Compound  Space group  Method  K0 [GPa]
Hf₂Zn₃Al  R-3m  r²SCAN  124